DFT results

- trigonal Mg(OH)2(0001)/bcc Mo(110) stack: r2SCAN+rVV10 (remark: this method missed its lab check) film's static dielectric constant along the surface normal 4.16
- I-42d SiO2(100) on P-6m2 WC(11-20): r2SCAN+rVV10 (remark: this method missed its lab check) film's static dielectric constant along the surface normal 3.79
- cubic BaF2(111)/fcc Pt(111) stack: r2SCAN+rVV10 (remark: this method missed its lab check) film's static dielectric constant along the surface normal 7.40
- hexagonal BeO(11-20)/bcc W(100) stack: r2SCAN+rVV10 (remark: this method missed its lab check) film's static dielectric constant along the surface normal 6.69
- trigonal La2O3(0001)/fcc Pt(100) stack: r2SCAN+rVV10 (remark: this method missed its lab check) film's static dielectric constant along the surface normal 25.3
- trigonal Si3N4(10-10)/bcc Mo(110) stack: r2SCAN+rVV10 (remark: this method missed its lab check) film's static dielectric constant along the surface normal 7.84
- tetragonal LaOCl(001)/cubic VN(100) stack: r2SCAN+rVV10 (remark: this method missed its lab check) film's static dielectric constant along the surface normal 10.5
- I41/amd ZrSiO4(110) on P63/mmc Ti(10-10): r2SCAN+rVV10 (remark: this method missed its lab check) film's static dielectric constant along the surface normal 12.5
- cubic BaF2(111)/hexagonal Ti(0001) stack: r2SCAN+rVV10 (remark: this method missed its lab check) film's static dielectric constant along the surface normal 7.40
- tetragonal ZrO2(001)/hexagonal MoN(10-10) stack: r2SCAN+rVV10 (remark: this method missed its lab check) film's static dielectric constant along the surface normal 18.2
- hexagonal Si3N4(0001)/fluorite-type NiSi2(111) stack: r2SCAN+rVV10 (remark: this method missed its lab check) film's static dielectric constant along the surface normal 7.78
- HfO2(010) [Pbca]/bcc Mo(100) stack: r2SCAN+rVV10 (remark: this method missed its lab check) film's static dielectric constant along the surface normal 22.6